Computed values

Formula; Symmetry; Functional; Cell volume per atom [Å3/atom]
Cu3VS2Se2; Cmm2, No. 35; GGA-PBEsol; 19.9
Ga2SeTe2; Cm; HSE; 30.3